Computed values

## Ca2MgCu4Ga3 (P-4m2)
r2SCAN meta-GGA results
calculated VBM–CBM gap: 0.0 eV

## orthorhombic CuNiRu (Imm2), +2.4% axial strain in the [010] direction
TPSS results
calculated VBM–CBM gap: 0.0 eV

## tetragonal Rh5Cr (P4/mmm), -2.4% axial strain in the [100] direction
DFT (PBEsol) results
calculated VBM–CBM gap: 0.0 eV

## triclinic Pb5SnO8 (P-1)
DFT-LDA results
calculated VBM–CBM gap: 2.4 eV

## Lu2Pt2In (P4/mbm)
HSE06 hybrid DFT results
calculated VBM–CBM gap: 0.0 eV

## hexagonal PtLa (P63/mmc)
BEEF-vdW results
calculated VBM–CBM gap: 0.0 eV
experiment: PtLa (Cmcm): band gap 0 eV (a metal, no gap)

## orthorhombic Al2Ga3InN6 (C222), -3% biaxial strain parallel to (001), zero out-of-plane strain
GW (G₀W₀@PBEsol) results
calculated VBM–CBM gap: 3.3 eV

## NbSe2Cl2, two-dimensional structure
HSE12 results
calculated VBM–CBM gap: 2.5 eV

## monoclinic BiYBa2O2Te3 (Cm), at the lattice parameters of Ba2ScBiO2Te3
HSE06 hybrid DFT results
calculated VBM–CBM gap: 2.6 eV

## tetragonal In4YLa3 (P4/mmm)
WC results
calculated VBM–CBM gap: 0.0 eV

## Sc3S4 (C2/m), -1.5% biaxial strain in the (010) plane
AM05 results
calculated VBM–CBM gap: 0.0 eV

## ZnTi2Te4 (C2/m)
HSE06 hybrid DFT results
calculated VBM–CBM gap: 0.0 eV